ScBa2BiO6 in #123 by MACE-MPA-0 (machine-learned potential) => Voigt–Reuss–Hill shear modulus 66.69 GPa, E_VRH 165.6 GPa, C11 216.9 GPa, C12 47.18 GPa, C13 53.41 GPa, C33 217.7 GPa
Ge in #96, +2.4% [110] uniaxial strain by GFN1-xTB (tight binding) => strain energy 3.609 meV per atom, uniaxial tensile stress (negative in compression) 2.167 GPa
Na2LiGa3S3Se3 in #159 by PBE+D3 => computed energy band gap 0.95 eV
Na2Li2SeTe in #99 by PET-OMat-S (machine-learned potential) => formation energy per atom -1.09 eV/atom
Fe3CoSb8O16 in #21 by PBE+U => atomic volume 16.5 Å³/atom
Y2ScInN4 in P2/m by AM05 => atomic volume 13.1 Å³/atom
In2Ga3N5 in R3m by DFT (LDA) (remark: doubtful: the gap is so narrow that the bands may be inverted) => effective mass of electrons 0.05 m_0
Co2PtSi6 in I4/mmm by SevenNet-0 (machine-learned potential) => minimum optical phonon frequency ω_min at the Γ point (imaginary modes negative) 54.65 cm⁻¹